DFT results

| compound | space group | theory | net moment [μB per atom] |
|---|---|---|---|
| CrNO4 | Cmcm, orthorhombic | DFT (LDA) | 0.17 |